Calculated properties

Crystal; Space group; Case; Theory; Remark; Result
Ga4PtY; Cmcm; (110) surface plane, 4.1 Å film; DFT-HSE06; -; workfunction 3.97 eV
CuK2S4V; Fddd; P-for-S substitution (P_S), 1 in 16; DFT-HSE06; -; substitutional energy 2.34 eV
Ba5MgSr4; P4/mmm; (101) surface plane, 12.9 Å film; DFT-HSE06; -; workfunction 2.41 eV
AgAuMgTi; F-43m; Ni-for-Ag substitution (Ni_Ag), 1 in 8; DFT-r2SCAN; -; "lattice parameter along the a axis 6.471 Å; average of the 8 shortest interatomic distances from the doping site 2.684 Å; volume change per atom -1.221 %"
AgCa3Mg2; P4/mmm; neutral Ca vacancy defect (Vac_Ca) (13-fold site), 24-atom cell, from the pure elements; DFT-r2SCAN; -; formation energy 1.03 eV
trirutile nickel tantalate; -; Te-for-Ta substitution (Te_Ta), 1 in 8; DFT-r2SCAN; doubtful: the moment doesn't fit the electron count, so bands are partly filled on this k-mesh; "total magnetic moment per cell 7.667 μ_B; largest on-site spin moment 1.687 μ_B"
YZr5Zn6; Immm; neutral Zr vacancy (site 1 of 3), 24-atom cell; r²SCAN+SOC; -; DOS near EF (about ±0.4 eV) 0.756 states/eV per atom
Al2CoRu; P4mm; Au-for-Co substitution (Au_Co) (site 3 of 3), 1 in 12; r²SCAN+rVV10; -; substitutional energy 0.21 eV
CSi5; P2/m; -; DFT-PBEsol; -; DOS near EF (about ±0.4 eV) 0.144 states/eV per atom
TiP (titanium phosphide); I41md; -; PBEsol+DMFT; -; "largest screened d-shell local moment in the paramagnetic phase 0.235 μ_B; instantaneous d-shell moment (maximum over sites) 1.611 μ_B; ratio of the quasiparticle effective mass to the band mass 1.218"
Ba3O9Sn2Ta; P4/mmm; neutral native Ba interstitial (Ba_i), 30-atom cell; DFT-HSE06; -; DOS near EF (about ±0.4 eV) 0.146 states/eV per atom
PbCl2 (lead chloride); -; film with its surfaces parallel to the (001) planes, about 9 Å thick, with Br for the outermost Cl; HSE06@PBE; -; calculated minimum direct energy gap 4.432 eV
BrCsO4; I41/amd; (001) surface plane, 11.1 Å film; DFT-HSE06; -; specific surface energy 0.08 J/m2
BaO6PdSb; P312; -; DFT-r2SCAN; -; "DOS near EF (about ±0.2 eV) 0.778 states/eV per atom; isotropic shear modulus μ (Hill approximation) 35.81 GPa; VRH-averaged elastic modulus E 95.39 GPa; C11 183.3 GPa; C12 98.98 GPa; C13 56.53 GPa"
Al6Cu2NiPt; P3m1; In-for-Al substitution (In_Al) (site 6 of 6), 1 in 24; DFT-r2SCAN; -; "lattice parameter along the a axis 4.155 Å; unit-cell parameter c 9.962 Å; average of the 11 shortest interatomic distances from the doping site 2.819 Å; volume change per atom 1.208 %"
BaYMn4P4; P4/mmm; Se substituting for P (4-fold site), 1 in 16; PET-OMat-S (machine-learned potential); -; substitutional energy 0.31 eV